Calculated properties

| formula | symmetry | system | method | remark | highest phonon wavenumber at q = 0 (without LO–TO splitting) [cm-1] |
|---|---|---|---|---|---|
| In2SbGaAlAs5 | Cm | +4.5% uniaxial strain along [001], other dimensions held | DFT (PBEsol) | without LO-TO splitting | 324 |